We ran DFT (r2SCAN) on a (10-10)-oriented surface of Ga3MgNi4 (space group R-3m, rhombohedral) (4.7-Å-thick slab) (remark: doubtful: the cells may differ in a second way, such as a distortion that only some of them made, so their differences needn't come from the stated change) and found that its film thickness t from the outermost nuclear positions is 4.197 angstrom. When GaIn2O6Sc (space group R3, rhombohedral) is calculated with SevenNet-0 (machine-learned potential), the polycrystalline shear modulus in the Voigt-Reuss-Hill approximation is 58.98 GPa, the Young's modulus (Voigt–Reuss–Hill average) is 157.9 GPa, the elastic stiffness constant C11 is 267.4 GPa, the elastic stiffness constant C12 is 147.2 GPa, the elastic stiffness constant C13 is 111.3 GPa and the elastic stiffness constant C33 is 212.6 GPa.